Simulation summary

Compound & Space group & Functional & B0 [GPa] \\
\hline
TaV3Ga2C2 & P3m1 & PBEsol & 193 \\